First-principles data

HSE06 hybrid DFT gives a Vac_Si-Al_Si pair in 4H-SiC (remark: Al_Si–v_Si(0) can rearrange into a lower defect; Al_Si–v_Si can rearrange into a lower defect) a net spin magnetic moment ms at defect charge 0 of 1 μB.

r2SCAN meta-GGA predicts that the (110) surface of Y3GaS6 (Cmc21) (ending in S over Y, S and S, from the bulk band edges) has an electron affinity (EA) of 3.57 eV.

HSE06 hybrid DFT predicts that a Li_i-S_O pair in α-quartz SiO2 (No. 154) (remark: the host may rearrange around S_O–Li_i(-1)) has a net spin magnetic moment ms at defect charge -1 of 0 μB.

r2SCAN meta-GGA gives Vac_Ge⁰ in tetragonal BaGe2P2 (No. 105) (Wyckoff 4e, x = 0.17, y = 0.5, z = 0.62, germanium-rich growth conditions) (remark: ends as P on Ge's site beside a vacancy of P) an E_f of 1.47 eV.